Simulation summary

At the DFT-HSE06 level, In substituting for Zn in NiZnAs (space group F-43m) (1 in 8) shows a substitution energy E_sub of 0.3 eV. According to LAK, MnMg₂I₃Br₃ (space group P1) has a total magnetic moment per atom of 0.6 μ_B/atom. According to DFT-PBEsol, UGe₃ (space group Pm3̄m) has a density of electronic states g(E) within roughly 0.2 eV on either side of the Fermi level of 0.965 states/eV per atom and an avg. Fermi velocity vF of 3.294 10⁵ m/s. According to HSEsol, the (100) surface of GaAuCa (space group C2/m) (7.7 Å thick) has a density of electronic states g(E) within roughly 0.2 eV on either side of the Fermi level of 0.497 states/eV per atom. According to DFT-PBEsol, Mg3Zn3S5Se (space group Cm) has a hole effective mass (harmonic mean over directions) of 0.475 mₑ, a Voigt–Reuss–Hill shear modulus of 23.45 GPa, a Hill-averaged Young's modulus of 62.81 GPa, a Hill-averaged Poisson ratio of 0.339 and an isotropic aggregate VP of 5.410 km/s. According to DFT (LDA), the (100) surface of Cu₂Y₂O₅ (space group C2/m) (17.2 Å thick) (remark: doubtful: it includes the strain energy of another functional's geometry) has a γ_surf of 0.9 J m-2. According to MACE-MPA-0 (machine-learned potential), NbRbAsO₅Cl (space group P4/nmm) has a formation energy of -2.1 eV atom⁻¹. At the r2SCAN+rVV10 level, the (0001) surface of NiRh₄Si₂ (space group R3̄m) (13.1 Å thick) shows a total magnetic moment per atom of 0.2 μ_B/atom. According to DFT-HSE06, the (001) surface of RhTa (space group P2/m) (11.3 Å thick) has a density of electronic states g(E) within roughly 0.2 eV on either side of the Fermi level of 0.531 states/eV per atom. According to GFN1-xTB (tight binding), I incorporated on the Se sublattice (I_{Se}) in 2H-niobium diselenide (1 of 16 replaced) (remark: doubtful: it relaxed to a cell whose proportions differ from the given one's by over 8%) has a density of electronic states g(E) within roughly 0.4 eV on either side of the Fermi level of 0.962 states/eV per atom. At the DFT-r2SCAN level, a neutral Sc vacancy in ScVCr2O6 (space group R3) (40-atom cell) shows a net spin magnetization integrated over the cell of 19 μ_B and a highest spin moment of any atom of 2.558 μ_B. At the DFT-PBEsol level, the (11-20) surface of La2PdCuGe2 (space group P-6m2) (8.6 Å film) shows a calculated bandgap energy of 0.0 eV. At the SCAN level, a neutral Na vacancy (V_{Na}) in Be₄NaAs₃ (space group R3̄m) (32-atom supercell, elemental reference states) shows a defect formation energy of 1.9 eV. According to r2SCAN+SOC, P substituting for C in tetragonal YC2 (space group I4/mmm) (1 in 16) has a density of electronic states g(E) within roughly 0.4 eV on either side of the Fermi level of 0.244 states/eV per atom. At the r2SCAN+SOC level, Hf substituting for Al in AlB2 (space group P6/mmm) (1 in 18) shows a density of electronic states g(E) within roughly 0.4 eV on either side of the Fermi level of 0.104 states/eV per atom. According to SCAN, the (110) surface of In₂GeS (space group I4̄2d) (8.5 Å thick) has a calculated bandgap energy of 1.0 eV.